Calculated properties

According to MS-PBEl, Ba₂HfTaO₆ [P4/mmm, tetragonal] has a volume of 14.2 Å³ per atom. At the r2SCAN meta-GGA level, ZrTiIr₄Cu₂ [P4/mmm, tetragonal] (biaxially strained by +2% in the (100) plane) shows a volume of 14.7 Å³ per atom. At the DFT (PBEsol) level, MnFe2Pt2Ni [P4/mmm] (remark: not the ground state) shows a volume of 13.0 Å³ per atom. According to PET-MAD-S 1.6 (machine-learned potential), B₃AlP₃As [Pmm2, orthorhombic] has a volume of 14.0 Å³ per atom.